First-principles data

hexagonal boron nitride, complex of C substituting for B and a B vacancy defect, at the measured lattice, charge 0, spin 1, about Cs symmetry, nucleus: B with 3 N at 1.39 to 1.47 Å, 3.95 Å from the atom with the most spin
functional: DFT-HSE06
remark: not fully relaxed; in a test radical the isotropic part was over 25% off the all-electron value
isotropic ¹¹B hyperfine coupling constant: -6.45 MHz
¹¹B anisotropic hyperfine constant b (A∥ = a + 2b): 3.33 MHz